Simulation summary

crystal  symmetry  system  functional  remark  result
RuIrCu2Al8  P422  -  r2SCAN+rVV10  -  density of states within about 0.4 eV of the Fermi level 0.398 states/eV per atom
V₂TiMoO₈  Cmm2  (010) surface, 9.9 Å film  HSE06  doubtful: it includes the strain energy of another functional's geometry  surface energy 0.4 J/m2
Ti₅WGe₂Si₂  Cmmm  (100) surface, 3.5 Å film  r²SCAN  -  surface energy 1.8 J/m2
TaH₂ (tantalum dihydride)  Fm3̄m  (111) surface, 10.4 Å film  r2SCAN+SOC  -  density of states within about 0.2 eV of the Fermi level 0.440 states/eV per atom
TiPd₄Al₃  R3̄m  -  MACE-MPA-0 (machine-learned potential)  -  elastic constant C44 27.45 GPa; Poisson's ratio (Hill average) 0.426; longitudinal speed of sound in a polycrystal 4.627 km/s; transverse speed of sound in a polycrystal 1.662 km/s; elastic Debye temperature 228.5 K
ordered Ba₀.₂₅Ca₀.₇₅Al₂  Cm  indium atom occupying an aluminum lattice site (site 2 of 4), 1 in 24  HSE06  -  substitution energy 0.0 eV
In₃PSb₂  P3m1  tin atom occupying a phosphorus lattice site (site 2 of 2), 1 in 6  r²SCAN  -  lattice constant a 4.512 Å; lattice constant c 22.07 Å; mean distance from the doped site to its 4 nearest neighbours 2.819 Å; change in volume per atom 1.368 %
VPt₃S₈  P3̄m1  tantalum atom occupying a platinum lattice site (site 1 of 2), 1 in 9  PBEsol+DMFT  -  largest lasting moment of a d shell in the paramagnet 1.136 μB; largest instantaneous moment of a d shell 2.025 μB
Y2IrNi  Fm-3m  -  PBEsol  -  volume 19 Å³/atom
α-bismuth ferrite  -  scandium atom occupying an iron lattice site, 1 in 8  TASK  -  net spin moment of the cell 5 μB; largest spin moment on one atom 4.158 μB
MnP-type PdSi  Pnma  (110) surface, 7.3 Å film  OFR2  -  work function 4.6 eV
Y₃Ag₂Si₄  C2/m  neutral yttrium vacancy (site 1 of 2), 27-atom cell  LDA  -  density of states within about 0.4 eV of the Fermi level 0.400 states/eV per atom